Relaxed structures from a DFT study of an O vacancy near the interface of amorphous HfO2 on amorphous Al2O3

They can include metastable forms and reference structures, such as a clean host or a free molecule. Learned potentials proposed many of the starting structures, and made any amorphous part.

A periodic cell (Al52Hf40O157, charge +1, net moment 1 μB), relaxed in HSE06:
249
Lattice="11 0 0 0 11 0 0 0 23.3476" pbc="T T T"
Al 3.314 7.161 0.022
O 0.758 4.516 0.154
Hf 0.054 6.55 0.233
Hf 1.184 9.493 0.342
Hf 4.691 2.289 0.437
O 9.674 3.083 0.506
O 3.76 5.451 0.532
O 2.404 0.165 0.554
O 7.155 7.258 0.603
Hf 8.171 1.856 0.782
Hf 4.516 9.992 0.972
O 10.087 8.248 1.138
Hf 8.085 8.929 1.05
O 1.744 7.601 1.181
O 4.418 7.822 1.342
O 8.605 10.996 1.475
O 7.462 4.977 1.579
O 0.987 1.941 1.687
O 6.342 9.825 1.741
Hf 5.338 5.8 1.86
O 4.404 1.141 2.009
O 5.054 3.748 1.97
O 10.183 5.651 2.017
Hf 0.073 3.775 2.146
O 0.898 9.841 2.37
O 7.069 1.771 2.616
O 3.453 9.929 2.67
Hf 2.338 0.711 2.755
O 1.631 4.418 3.059
Hf 2.885 7.997 3.072
Hf 10.662 8.325 3.143
O 8.466 9.013 3.137
Hf 8.429 5.251 3.309
O 3.891 6.277 3.333
Hf 7.437 10.899 3.285
O 9.533 3.482 3.524
O 6.591 6.45 3.498
Hf 5.275 2.622 3.675
O 1.177 7.184 3.742
O 3.457 1.829 4.131
O 9.416 6.954 4.197
O 7.084 3.97 4.339
O 8.943 0.561 4.494
O 1.239 0.838 4.451
O 4.501 4.229 4.623
Hf 2.598 5.147 4.607
O 6.323 9.738 4.583
Hf 7.483 7.916 4.711
Hf 8.362 2.509 5.05
O 3.232 8.524 4.975
O 10.749 9.138 4.989
O 6.423 1.579 5.186
Hf 10.738 0.092 5.497
O 1.873 3.508 5.57
Hf 5.711 5.569 5.631
O 7.736 6.059 5.758
Hf 4.739 9.361 5.821
O 5.766 7.611 5.863
O 4.138 0.273 6.075
Hf 2.578 1.621 6.077
O 10.044 5.086 6.133
O 1.318 6.027 6.079
Hf 10.553 7.179 6.079
O 10.265 2.069 6.198
O 8.517 8.656 6.213
O 3.813 5.885 6.476
O 1.372 0.021 6.836
O 8.094 3.158 6.92
O 4.317 2.824 7.005
Hf 0.604 4.098 7.017
Hf 5.593 1.247 7.215
O 0.983 8.213 7.326
O 9.856 10.619 7.428
O 6.27 5.003 7.506
Hf 8.419 5.111 7.476
O 7.652 0.79 7.578
Hf 7.867 9.813 7.616
O 5.771 10.033 7.645
Hf 2.514 6.877 7.68
O 1.596 2.422 7.834
O 9.6 6.955 7.841
Hf 9.377 1.784 8.091
O 10.049 3.793 8.424
O 1.497 5.304 8.416
Hf 0.621 9.944 8.382
Hf 4.86 4.042 8.601
O 3.867 0.789 8.656
O 5.97 2.379 8.94
O 4.104 5.899 9.284
O 10.99 0.814 9.378
O 8.373 9.214 9.388
O 8.384 5.495 9.521
Hf 4.307 10.014 9.54
Hf 2.185 1.666 9.619
O 3.187 3.507 9.713
O 2.131 10.337 9.726
O 2.261 7.317 9.897
Hf 9.423 7.325 9.867
O 10.994 8.674 9.926
O 8.865 2.172 10.008
O 5.76 8.498 10.006
Hf 2.189 5.223 10.319
O 5.879 10.98 10.431
Hf 9.576 4.055 10.524
O 0.79 3.781 10.555
O 5.591 4.009 10.806
Hf 5.568 1.944 10.895
Hf 4.518 7.154 10.85
O 10.523 6.037 11.006
Hf 7.261 9.605 11.098
O 3.7 1.429 11.231
Hf 10.182 0.862 11.311
O 3.624 8.972 11.258
Hf 1.503 8.903 11.376
O 8.379 7.87 11.507
O 1.274 1.451 11.588
O 8.244 0.265 11.777
O 8.229 4.435 12.03
O 3.211 5.97 12
O 6.132 6.517 12.005
O 10.163 2.723 12.114
Al 6.505 4.777 12.056
O 10.975 10.121 12.106
Al 0.869 3.178 12.232
Al 2.727 1.201 12.737
O 6.451 2.07 12.703
Al 10.742 6.263 12.767
O 1.106 7.446 12.812
Al 7.48 7.32 12.984
O 6.83 9.086 13.006
O 0.663 4.779 13.091
O 2.114 10.453 13.215
Al 8.103 1.326 13.337
O 2.24 2.904 13.355
O 9.067 6.314 13.553
Al 2.744 6.603 13.636
O 4.231 0.645 13.655
O 9.82 0.745 13.663
O 6.572 4.608 13.842
Al 0.325 10.673 13.881
Al 8.359 4.54 13.968
O 3.521 8.197 14.003
Al 5.611 1.539 14.207
O 8.616 2.806 14.286
Al 3.563 10.016 14.27
O 7.007 0.464 14.524
O 4.364 5.873 14.474
Al 1.514 4.084 14.68
O 6.746 7.302 14.739
Al 6.819 9.699 14.676
O 0.853 1.2 14.885
Al 10.207 2.117 14.908
Al 4.881 7.537 15.023
Al 5.38 4.62 15.124
O 1.941 5.834 15.071
O 10.803 9.632 15.208
O 10.817 3.812 15.328
O 5.16 9.497 15.288
O 5.218 2.814 15.38
O 8.212 9.17 15.624
O 8.409 5.197 15.793
O 3.051 10.806 15.78
Al 8.195 7.294 15.894
Al 2.177 1.342 16.041
O 2.387 3.191 15.987
O 9.968 7.073 16.201
O 9.625 1.206 16.308
Al 10.228 5.178 16.432
Al 9.309 10.408 16.352
Al 0.042 8.449 16.501
O 4.31 7.345 16.684
Al 2.251 6.251 16.811
O 5.838 4.886 16.874
Al 4.333 10.315 17.001
Al 5.497 2.414 17.152
O 1.611 7.917 17.151
O 5.288 0.74 17.303
Al 7.622 4.663 17.331
O 0.707 5.497 17.35
O 7.238 2.854 17.357
O 7.351 7.16 17.486
Al 8.498 1.654 17.555
O 10.344 9.697 17.627
O 8.006 10.976 17.605
O 2.472 1.549 17.747
Al 2.527 3.387 17.78
Al 5.612 7.63 17.814
O 9.575 4.378 17.934
O 3.178 5.176 17.89
O 5.522 9.35 18.018
O 2.955 10.071 18.204
O 4.397 3.173 18.408
Al 4.888 4.99 18.442
Al 2.111 8.658 18.684
Al 6.868 10.254 18.694
O 1.163 3.544 18.952
Al 0.148 5.043 19.029
O 9.118 2.054 19.124
O 7.61 5.126 19.071
Al 2.679 0.51 19.249
O 5.309 6.588 19.172
Al 10.692 10.381 19.226
Al 8.005 6.969 19.269
O 9.724 6.873 19.512
O 7.644 8.863 19.497
O 0.854 0.634 19.559
Al 8.811 3.838 19.579
O 0.669 8.988 19.667
O 1.115 6.25 19.966
O 3.047 7.926 19.954
O 6.698 0.429 20.091
Al 1.002 2.308 20.2
O 2.753 1.996 20.282
O 5.347 4.445 20.263
Al 3.973 3.221 20.382
Al 0.005 7.555 20.449
O 9.448 10.79 20.38
Al 8.258 1.284 20.52
O 10.261 4.219 20.543
O 3.775 10.647 20.54
Al 2.687 6.316 20.784
O 7.833 3.042 20.859
Al 5.72 6.1 20.974
O 7.259 6.992 20.996
O 2.984 4.54 21.128
Al 3.975 8.897 21.145
Al 5.275 0.316 21.25
Al 7.243 8.73 21.201
O 5.064 2.255 21.418
O 5.66 9.384 21.544
Al 6.378 3.5 21.63
O 4.321 6.976 21.72
O 0.489 2.418 21.915
Al 9.551 10.642 22.119
O 0.079 8.082 22.162
O 8.482 1.02 22.303
Al 10.382 3.873 22.345
O 6.395 5.106 22.399
O 1.943 6.352 22.437
O 8.397 9.322 22.417
O 9.449 5.537 22.724
O 3.117 8.973 22.793
Al 2.51 4.569 22.898
O 0.076 10.952 22.893
O 5.146 0.404 23.028
O 2.826 2.808 23.241
Al 1.349 1.564 23.293
O 6.616 2.735 23.296
Al 7.778 5.724 23.318

A periodic cell (Al52Hf40O157), relaxed in HSE06:
249
Lattice="11 0 0 0 11 0 0 0 23.3476" pbc="T T T"
Al 3.311 7.174 0.026
O 0.759 4.526 0.152
Hf 0.047 6.561 0.247
Hf 1.191 9.513 0.341
Hf 4.699 2.292 0.436
O 2.41 0.181 0.534
O 9.675 3.078 0.509
O 3.761 5.465 0.531
O 7.137 7.274 0.601
Hf 8.171 1.845 0.799
Hf 4.514 10.002 0.985
O 10.053 8.237 1.149
Hf 8.068 8.953 1.079
O 1.743 7.621 1.168
O 4.419 7.833 1.341
O 8.591 10.989 1.469
O 7.458 4.991 1.583
O 0.997 1.955 1.681
O 6.317 9.831 1.805
Hf 5.341 5.815 1.866
O 4.399 1.138 1.998
O 5.054 3.752 1.959
O 10.176 5.641 2.007
Hf 0.073 3.783 2.154
O 0.867 9.877 2.344
O 7.052 1.762 2.607
O 3.419 9.934 2.657
Hf 2.346 0.731 2.755
O 1.626 4.427 3.069
Hf 2.881 8.001 3.083
Hf 10.645 8.368 3.149
O 8.442 9.036 3.16
Hf 8.427 5.268 3.32
O 3.886 6.279 3.324
Hf 7.393 10.897 3.37
O 9.537 3.49 3.526
O 6.595 6.464 3.497
Hf 5.295 2.633 3.668
O 1.155 7.217 3.705
O 3.483 1.831 4.133
O 9.414 6.965 4.179
O 7.09 3.969 4.335
O 1.259 0.859 4.442
O 8.968 0.575 4.476
O 4.518 4.234 4.613
Hf 2.613 5.146 4.62
Hf 7.468 7.932 4.738
O 6.393 9.759 4.75
O 3.207 8.506 4.982
O 10.753 9.165 4.984
O 6.454 1.562 5.15
Hf 8.387 2.515 5.053
Hf 10.762 0.114 5.49
O 1.901 3.509 5.578
Hf 5.721 5.557 5.646
O 7.747 6.046 5.756
O 5.759 7.588 5.858
O 1.329 6.045 6.047
Hf 4.636 9.279 6.02
O 4.171 0.253 6.076
Hf 2.624 1.627 6.093
O 10.059 5.083 6.13
Hf 10.532 7.176 6.078
O 10.277 2.078 6.186
O 8.578 8.592 6.235
O 3.814 5.87 6.468
O 1.401 0.037 6.82
O 8.108 3.167 6.915
O 4.345 2.804 6.994
Hf 0.637 4.125 7.023
Hf 5.636 1.224 7.196
O 0.938 8.2 7.306
O 9.898 10.617 7.415
O 7.711 0.804 7.516
O 6.279 5.001 7.519
Hf 8.431 5.107 7.484
Hf 7.913 9.821 7.583
Hf 2.552 6.953 7.653
O 5.844 10.079 7.692
O 1.606 2.427 7.835
O 9.611 6.917 7.857
Hf 9.419 1.786 8.085
O 10.071 3.798 8.421
O 1.514 5.333 8.398
Hf 0.68 9.931 8.357
Hf 4.88 4.025 8.614
O 3.868 0.783 8.66
O 5.992 2.352 8.924
O 4.119 5.885 9.295
O 0.006 0.809 9.37
O 8.382 9.223 9.368
Hf 4.28 9.943 9.437
O 8.386 5.482 9.531
Hf 2.214 1.658 9.615
O 3.19 3.506 9.685
O 2.139 10.34 9.746
O 2.235 7.309 9.911
Hf 9.433 7.331 9.864
O 10.998 8.684 9.911
O 8.877 2.174 9.994
O 5.789 8.472 10.022
Hf 2.202 5.232 10.286
O 5.874 10.955 10.407
Hf 9.587 4.054 10.521
O 0.792 3.804 10.566
O 5.621 3.984 10.783
Hf 4.532 7.146 10.843
Hf 5.598 1.898 10.877
O 10.516 6.047 11.015
Hf 7.251 9.603 11.07
O 3.717 1.487 11.246
O 3.627 8.952 11.234
Hf 10.2 0.847 11.295
Hf 1.52 8.882 11.35
O 8.378 7.868 11.496
O 1.287 1.456 11.584
O 8.257 0.268 11.767
O 8.242 4.429 12.039
Al 6.515 4.756 12.045
O 3.211 5.963 12
O 6.139 6.496 12.009
O 10.168 2.705 12.107
O 10.993 10.117 12.105
Al 0.871 3.181 12.23
Al 2.741 1.212 12.731
O 6.47 2.069 12.696
Al 10.742 6.265 12.771
O 1.111 7.442 12.823
Al 7.479 7.32 12.969
O 6.834 9.085 12.997
O 0.637 4.771 13.112
O 2.127 10.47 13.226
Al 8.121 1.323 13.323
O 2.234 2.906 13.366
O 9.063 6.323 13.56
Al 2.741 6.608 13.626
O 4.248 0.648 13.652
O 9.829 0.736 13.673
O 6.575 4.594 13.84
Al 0.338 10.67 13.875
Al 8.363 4.536 13.961
O 3.526 8.2 14.005
Al 5.63 1.542 14.194
O 8.629 2.804 14.286
Al 3.573 10.024 14.267
O 7.021 0.464 14.52
O 4.368 5.871 14.478
Al 1.512 4.084 14.682
O 6.747 7.301 14.736
Al 6.828 9.698 14.663
O 0.856 1.197 14.899
Al 10.214 2.111 14.911
Al 4.885 7.535 15.019
Al 5.384 4.615 15.119
O 1.946 5.834 15.071
O 10.813 9.632 15.21
O 10.825 3.802 15.35
O 5.171 9.5 15.29
O 5.227 2.807 15.382
O 8.219 9.168 15.618
O 8.414 5.194 15.793
O 3.069 10.816 15.782
Al 8.201 7.29 15.881
Al 2.187 1.347 16.041
O 2.397 3.196 15.99
O 9.972 7.071 16.203
O 9.629 1.204 16.314
Al 9.316 10.407 16.346
Al 10.234 5.176 16.434
Al 0.045 8.448 16.501
O 4.313 7.346 16.683
Al 2.257 6.252 16.808
O 5.842 4.883 16.873
Al 4.343 10.316 17.001
Al 5.503 2.412 17.154
O 1.615 7.919 17.151
O 5.298 0.739 17.326
Al 7.625 4.664 17.329
O 7.245 2.853 17.361
O 0.712 5.501 17.353
O 7.357 7.161 17.48
Al 8.503 1.65 17.558
O 10.347 9.697 17.628
O 8.01 10.972 17.605
O 2.477 1.552 17.749
Al 2.532 3.39 17.782
Al 5.618 7.629 17.808
O 9.581 4.38 17.938
O 3.182 5.179 17.892
O 5.526 9.347 18.02
O 2.958 10.074 18.203
O 4.401 3.175 18.407
Al 4.892 4.99 18.443
Al 2.113 8.661 18.684
Al 6.869 10.257 18.695
O 1.166 3.548 18.953
Al 0.15 5.048 19.032
O 9.126 2.052 19.126
O 7.613 5.128 19.067
Al 2.685 0.513 19.248
O 5.315 6.588 19.168
Al 10.693 10.381 19.23
Al 8.008 6.972 19.266
O 9.728 6.876 19.51
O 7.65 8.865 19.497
O 0.857 0.636 19.559
Al 8.815 3.839 19.579
O 0.672 8.989 19.669
O 1.117 6.256 19.966
O 3.051 7.93 19.951
O 6.703 0.433 20.09
Al 1.004 2.311 20.201
O 2.756 2.001 20.281
O 5.349 4.447 20.263
Al 3.976 3.225 20.387
O 9.45 10.788 20.386
Al 8.263 1.284 20.524
O 10.261 4.223 20.546
Al 0.005 7.557 20.456
O 3.779 10.654 20.538
O 7.83 3.043 20.85
Al 2.69 6.322 20.786
Al 5.723 6.102 20.974
O 7.262 6.994 20.99
O 2.986 4.546 21.127
Al 3.98 8.9 21.144
Al 7.249 8.73 21.204
Al 5.283 0.315 21.252
O 5.067 2.257 21.42
O 5.665 9.387 21.528
Al 6.386 3.501 21.636
O 4.325 6.98 21.715
O 0.494 2.428 21.914
Al 9.542 10.641 22.13
O 0.067 8.087 22.165
O 8.481 1.026 22.302
Al 10.38 3.88 22.355
O 6.402 5.11 22.396
O 1.944 6.362 22.434
O 8.385 9.326 22.429
O 9.444 5.543 22.725
O 3.126 8.983 22.787
Al 2.512 4.582 22.9
O 0.074 10.958 22.885
O 5.167 0.4 23.03
O 2.835 2.821 23.236
Al 1.357 1.579 23.291
O 6.623 2.736 23.294
Al 7.775 5.739 23.327

A periodic cell (Al52Hf40O157), relaxed in HSE06:
249
Lattice="11 0 0 0 11 0 0 0 23.3476" pbc="T T T"
Al 3.327 7.166 0.034
O 0.775 4.507 0.156
Hf 0.064 6.542 0.247
Hf 1.196 9.486 0.337
Hf 4.707 2.255 0.443
O 9.687 3.07 0.507
O 3.784 5.45 0.529
O 2.429 0.146 0.582
O 7.167 7.256 0.589
Hf 8.179 1.844 0.784
Hf 8.078 8.941 1.042
Hf 4.508 9.994 1.041
O 10.087 8.246 1.118
O 1.78 7.605 1.172
O 4.421 7.834 1.36
O 8.624 10.986 1.442
O 7.465 4.957 1.564
O 1.003 1.926 1.701
O 6.344 9.828 1.765
Hf 5.342 5.775 1.877
O 4.416 1.097 2.02
O 5.062 3.719 1.962
O 10.183 5.619 1.992
Hf 0.089 3.761 2.155
O 0.905 9.857 2.344
O 7.064 1.754 2.582
Hf 2.361 0.716 2.796
O 3.473 9.904 2.804
O 1.648 4.395 3.064
Hf 2.854 7.968 3.108
Hf 10.625 8.392 3.132
O 8.464 9.013 3.116
Hf 8.445 5.247 3.293
O 3.878 6.263 3.313
Hf 7.456 10.899 3.333
O 9.562 3.478 3.531
O 6.62 6.429 3.486
Hf 5.313 2.596 3.679
O 1.119 7.226 3.655
O 3.468 1.878 4.13
O 9.414 6.949 4.16
O 9.014 0.569 4.447
O 7.135 3.967 4.356
O 1.306 0.814 4.496
O 4.572 4.215 4.593
Hf 2.651 5.082 4.619
Hf 7.479 7.922 4.711
O 6.436 9.754 4.662
O 10.742 9.171 4.959
O 6.496 1.548 5.147
Hf 8.422 2.5 5.072
O 3.125 8.308 5.162
Hf 10.782 0.099 5.524
O 1.904 3.513 5.639
Hf 5.761 5.534 5.644
O 7.78 6.074 5.795
O 5.747 7.58 5.771
O 1.334 6.071 5.949
Hf 4.663 9.329 5.874
O 4.181 0.268 5.984
Hf 10.503 7.187 6.065
Hf 2.641 1.641 6.158
O 10.258 2.03 6.184
O 10.107 5.096 6.188
O 8.578 8.611 6.209
O 3.855 5.819 6.414
O 1.403 0.054 6.907
O 8.151 3.169 6.944
O 4.397 2.768 7.011
Hf 0.735 4.258 7.116
Hf 5.647 1.169 7.191
Hf 2.69 7.276 7.229
O 0.867 8.272 7.237
O 9.912 10.598 7.425
O 7.742 0.784 7.522
O 6.317 4.973 7.52
Hf 8.464 5.118 7.502
Hf 7.945 9.805 7.603
O 5.873 10.02 7.577
O 1.592 2.468 7.876
O 9.604 6.96 7.877
Hf 9.451 1.804 8.085
O 10.132 3.834 8.443
O 1.63 5.603 8.386
Hf 0.643 9.911 8.412
O 3.832 0.673 8.559
Hf 5.031 3.947 8.689
O 6.031 2.212 8.949
O 3.184 7.82 9.155
Hf 4.206 9.697 9.213
O 10.981 0.778 9.398
O 8.489 9.276 9.408
O 8.405 5.5 9.545
Hf 2.258 1.551 9.584
O 3.25 3.405 9.6
O 4.341 5.666 9.559
O 2.121 10.351 9.787
Hf 9.469 7.342 9.891
O 8.918 2.217 10.011
O 5.839 8.433 9.95
O 0.206 8.525 9.995
Hf 2.398 5.123 10.123
O 5.802 10.843 10.355
Hf 9.621 4.114 10.541
O 0.869 3.899 10.568
O 5.736 3.829 10.795
Hf 4.58 7.189 10.849
Hf 5.652 1.752 10.912
Hf 7.241 9.612 11.05
O 10.458 6.051 11.077
O 3.733 1.496 11.234
Hf 10.161 0.948 11.31
O 3.593 8.922 11.347
O 8.361 7.87 11.487
Hf 1.533 9.072 11.53
O 1.298 1.498 11.569
O 8.192 0.331 11.756
O 3.018 6.116 11.86
Al 6.53 4.711 12.049
O 6.145 6.454 12.015
O 10.223 2.788 12.126
O 8.262 4.437 12.069
O 10.937 10.199 12.126
Al 0.925 3.26 12.216
Al 2.744 1.26 12.712
O 6.438 2.047 12.762
Al 10.72 6.3 12.806
O 1.037 7.529 12.872
Al 7.463 7.315 12.957
O 6.816 9.086 12.978
O 0.656 4.827 13.152
O 2.083 10.482 13.218
Al 8.065 1.321 13.368
O 2.26 2.946 13.367
O 9.032 6.358 13.595
Al 2.642 6.64 13.582
O 4.21 0.643 13.652
O 9.787 0.779 13.67
O 6.561 4.584 13.85
Al 0.284 10.727 13.901
Al 8.346 4.546 13.977
O 3.455 8.2 14.03
Al 5.591 1.514 14.237
O 8.596 2.814 14.306
Al 3.546 10.02 14.265
O 4.331 5.856 14.396
O 6.988 0.433 14.559
Al 1.499 4.115 14.697
O 6.705 7.32 14.729
Al 6.798 9.656 14.663
O 0.835 1.229 14.887
Al 10.187 2.144 14.914
Al 4.833 7.511 14.992
Al 5.341 4.61 15.097
O 1.938 5.862 15.084
O 10.787 9.655 15.212
O 5.128 9.491 15.277
O 5.184 2.802 15.391
O 10.806 3.822 15.355
O 8.204 9.153 15.613
O 8.401 5.207 15.798
O 3.033 10.819 15.774
Al 8.193 7.273 15.856
Al 2.166 1.359 16.038
O 2.374 3.207 15.996
O 9.969 7.077 16.202
O 9.613 1.205 16.306
Al 9.285 10.406 16.347
Al 10.228 5.191 16.448
Al 0.034 8.46 16.499
O 4.287 7.307 16.664
Al 2.261 6.268 16.816
O 5.811 4.884 16.856
Al 4.32 10.311 16.987
Al 5.483 2.41 17.155
O 1.603 7.931 17.155
O 5.277 0.733 17.309
Al 7.595 4.674 17.321
O 7.225 2.857 17.353
O 0.711 5.509 17.363
Al 8.482 1.652 17.546
O 7.346 7.139 17.462
O 10.327 9.702 17.625
O 7.984 10.975 17.59
O 2.465 1.552 17.745
Al 2.518 3.393 17.787
Al 5.605 7.608 17.782
O 9.579 4.383 17.942
O 3.168 5.176 17.903
O 5.514 9.329 17.987
O 2.952 10.071 18.2
O 4.39 3.169 18.409
Al 4.878 4.983 18.442
Al 2.105 8.661 18.691
Al 6.849 10.246 18.677
O 1.157 3.542 18.959
Al 0.142 5.043 19.036
O 9.114 2.044 19.111
O 7.6 5.121 19.061
Al 2.678 0.509 19.246
O 5.307 6.583 19.156
Al 8.006 6.966 19.248
Al 10.687 10.38 19.224
O 9.726 6.862 19.508
O 7.653 8.861 19.466
O 0.852 0.632 19.558
Al 8.807 3.83 19.57
O 0.659 8.984 19.665
O 1.111 6.241 19.982
O 3.04 7.923 19.957
O 6.693 0.421 20.078
Al 1 2.305 20.208
O 2.752 1.993 20.278
O 5.339 4.44 20.261
Al 3.972 3.214 20.389
O 9.447 10.787 20.378
Al 8.253 1.275 20.509
O 10.255 4.197 20.547
Al 0.002 7.548 20.454
O 3.767 10.643 20.537
O 7.813 3.029 20.829
Al 2.688 6.311 20.795
Al 5.729 6.096 20.964
O 7.263 6.996 20.97
O 2.984 4.531 21.135
Al 3.98 8.89 21.147
Al 7.258 8.733 21.176
Al 5.275 0.295 21.252
O 5.061 2.24 21.422
O 5.67 9.378 21.494
Al 6.378 3.49 21.629
O 4.33 6.97 21.713
O 0.509 2.413 21.926
Al 9.558 10.649 22.123
O 0.092 8.072 22.162
O 8.49 1.028 22.288
Al 10.396 3.866 22.355
O 6.42 5.101 22.377
O 1.958 6.346 22.447
O 8.4 9.325 22.4
O 9.464 5.534 22.718
O 3.136 8.974 22.793
Al 2.526 4.563 22.908
O 0.1 10.953 22.877
O 5.146 0.363 23.034
Al 1.364 1.549 23.31
O 6.618 2.72 23.283
O 2.845 2.795 23.252
Al 7.79 5.719 23.317

A periodic cell (Al52Hf40O157, charge -1, net moment 1 μB), relaxed in HSE06:
249
Lattice="11 0 0 0 11 0 0 0 23.3476" pbc="T T T"
Al 3.317 7.176 0.021
O 0.766 4.529 0.152
Hf 0.051 6.566 0.25
Hf 1.193 9.52 0.35
Hf 4.705 2.294 0.442
O 2.41 0.187 0.526
O 9.681 3.079 0.508
O 3.767 5.466 0.524
O 7.157 7.279 0.59
Hf 8.173 1.849 0.8
Hf 4.524 10.002 0.983
Hf 8.076 8.959 1.082
O 1.753 7.622 1.154
O 10.065 8.242 1.151
O 4.43 7.831 1.333
O 8.602 10.993 1.452
O 7.462 4.987 1.58
O 1.006 1.963 1.683
O 6.325 9.834 1.801
Hf 5.34 5.815 1.879
O 4.403 1.132 1.994
O 5.055 3.752 1.96
O 10.178 5.643 2
Hf 0.08 3.79 2.162
O 0.864 9.88 2.343
O 7.046 1.762 2.587
O 3.412 9.933 2.636
Hf 2.355 0.739 2.761
O 1.625 4.434 3.084
Hf 2.879 7.998 3.074
Hf 10.639 8.373 3.164
O 8.451 9.041 3.159
Hf 8.427 5.273 3.323
O 3.884 6.277 3.318
Hf 7.396 10.905 3.382
O 9.546 3.495 3.526
O 6.609 6.473 3.48
Hf 5.305 2.639 3.679
O 1.15 7.217 3.689
O 3.486 1.851 4.125
O 9.419 6.962 4.183
O 7.102 3.967 4.328
O 1.273 0.858 4.443
O 8.988 0.579 4.454
O 4.535 4.247 4.618
Hf 2.618 5.15 4.643
Hf 7.471 7.937 4.744
O 6.42 9.765 4.75
O 3.195 8.521 4.952
O 10.77 9.161 4.999
O 6.476 1.552 5.125
Hf 8.399 2.515 5.057
Hf 10.775 0.118 5.494
O 1.916 3.511 5.591
Hf 5.722 5.561 5.676
O 7.742 6.045 5.761
O 5.749 7.591 5.832
O 4.191 0.26 6.032
O 1.346 6.041 6.05
Hf 4.607 9.28 6.019
Hf 2.64 1.629 6.117
O 10.07 5.092 6.139
Hf 10.571 7.172 6.099
O 10.271 2.072 6.176
O 8.582 8.59 6.237
O 3.825 5.873 6.492
O 1.403 0.039 6.82
O 8.11 3.176 6.91
O 4.36 2.804 6.981
Hf 0.655 4.147 7.044
Hf 5.633 1.208 7.206
O 0.968 8.178 7.345
O 9.904 10.618 7.405
O 7.718 0.81 7.503
O 6.281 5.005 7.544
Hf 8.44 5.112 7.491
Hf 7.927 9.825 7.584
Hf 2.63 6.97 7.745
O 5.864 10.067 7.672
O 1.597 2.431 7.835
O 9.615 6.924 7.862
Hf 9.427 1.788 8.084
O 10.07 3.801 8.418
O 1.49 5.356 8.424
Hf 0.681 9.915 8.358
O 3.836 0.771 8.589
Hf 4.872 4.013 8.627
O 5.984 2.333 8.92
O 4.051 5.849 9.267
Hf 4.3 9.845 9.347
O 0.002 0.798 9.365
O 8.394 9.239 9.372
O 8.387 5.484 9.531
Hf 2.239 1.61 9.59
O 3.177 3.47 9.679
O 2.141 10.306 9.727
Hf 9.432 7.34 9.876
O 10.991 8.69 9.917
O 8.874 2.177 9.985
O 2.193 7.283 10.006
O 5.836 8.482 10.064
Hf 2.2 5.199 10.309
O 5.885 10.957 10.376
Hf 9.577 4.057 10.525
O 0.762 3.811 10.581
O 5.621 3.971 10.763
Hf 4.444 7.217 10.774
Hf 5.607 1.87 10.876
O 10.487 6.048 11.035
Hf 7.245 9.611 11.07
O 3.722 1.477 11.238
Hf 10.202 0.836 11.287
O 3.613 8.992 11.305
Hf 1.531 8.878 11.361
O 8.389 7.884 11.509
O 1.288 1.45 11.574
O 8.26 0.289 11.773
O 8.221 4.425 12.033
Al 6.488 4.785 12.022
O 3.2 5.934 12.007
O 6.123 6.51 11.991
O 10.153 2.687 12.114
O 10.986 10.12 12.117
Al 0.855 3.166 12.231
Al 2.741 1.206 12.717
O 6.468 2.063 12.702
Al 10.73 6.264 12.782
O 1.099 7.439 12.848
Al 7.445 7.323 12.948
O 6.831 9.096 13.004
O 0.611 4.756 13.124
O 2.114 10.482 13.246
Al 8.123 1.327 13.323
O 2.223 2.898 13.365
O 4.246 0.646 13.65
O 9.046 6.319 13.57
Al 2.734 6.604 13.616
O 9.817 0.729 13.702
O 6.556 4.59 13.828
Al 8.342 4.537 13.943
Al 0.33 10.675 13.88
O 3.507 8.198 14.034
Al 5.629 1.539 14.191
O 8.624 2.811 14.292
Al 3.567 10.023 14.263
O 7.021 0.467 14.533
O 4.357 5.866 14.494
Al 1.503 4.081 14.677
O 6.732 7.302 14.737
Al 6.826 9.7 14.665
O 0.848 1.2 14.912
Al 10.207 2.111 14.919
Al 4.876 7.53 15.019
Al 5.378 4.609 15.114
O 1.938 5.828 15.07
O 10.809 9.634 15.219
O 5.169 9.504 15.3
O 5.227 2.797 15.389
O 10.825 3.794 15.368
O 8.216 9.164 15.621
O 8.406 5.193 15.796
O 3.076 10.825 15.783
Al 8.197 7.28 15.863
Al 2.188 1.351 16.036
O 2.401 3.198 15.988
O 9.969 7.067 16.202
O 9.631 1.206 16.326
Al 9.315 10.407 16.341
Al 10.23 5.173 16.432
Al 0.039 8.446 16.502
O 4.306 7.345 16.688
Al 2.256 6.252 16.8
O 5.837 4.88 16.872
Al 4.346 10.312 16.995
Al 5.502 2.406 17.158
O 1.61 7.918 17.151
Al 7.618 4.667 17.328
O 5.299 0.733 17.356
O 7.242 2.853 17.371
O 0.711 5.503 17.353
O 7.357 7.159 17.475
Al 8.501 1.65 17.562
O 10.339 9.694 17.632
O 8.006 10.974 17.604
O 2.475 1.555 17.746
Al 2.529 3.392 17.777
Al 5.618 7.625 17.803
O 9.583 4.382 17.942
O 3.178 5.179 17.892
O 5.522 9.341 18.023
O 2.956 10.073 18.198
O 4.398 3.176 18.407
Al 4.887 4.99 18.439
Al 2.113 8.66 18.68
Al 6.861 10.262 18.689
O 1.165 3.547 18.953
Al 0.149 5.048 19.029
O 9.132 2.051 19.127
O 7.614 5.132 19.066
Al 2.686 0.513 19.242
O 5.314 6.587 19.164
Al 10.692 10.38 19.23
Al 8.01 6.979 19.257
O 9.729 6.879 19.507
O 7.652 8.873 19.491
O 0.858 0.635 19.557
Al 8.816 3.841 19.577
O 0.674 8.989 19.668
O 3.051 7.932 19.949
O 1.118 6.255 19.964
O 6.705 0.434 20.089
Al 1.005 2.31 20.201
O 2.756 2 20.279
O 5.348 4.449 20.26
Al 3.976 3.225 20.383
O 9.452 10.79 20.387
Al 8.264 1.286 20.522
O 10.262 4.223 20.547
Al 0.006 7.557 20.455
O 3.782 10.655 20.532
O 7.825 3.043 20.838
Al 2.692 6.323 20.782
Al 5.729 6.103 20.968
O 7.263 7.001 20.978
O 2.986 4.546 21.121
Al 3.982 8.901 21.141
Al 5.284 0.318 21.249
Al 7.254 8.736 21.199
O 5.068 2.258 21.413
O 5.667 9.389 21.521
Al 6.385 3.502 21.632
O 4.33 6.98 21.708
O 0.499 2.43 21.914
Al 9.541 10.647 22.134
O 0.064 8.082 22.162
O 8.483 1.034 22.297
Al 10.386 3.884 22.358
O 6.414 5.113 22.384
O 1.95 6.364 22.428
O 8.386 9.331 22.426
O 9.45 5.543 22.722
O 3.134 8.985 22.783
Al 2.518 4.586 22.898
O 0.075 10.958 22.883
O 5.171 0.403 23.025
O 2.843 2.825 23.234
Al 1.364 1.586 23.294
O 6.625 2.739 23.287
Al 7.782 5.737 23.33
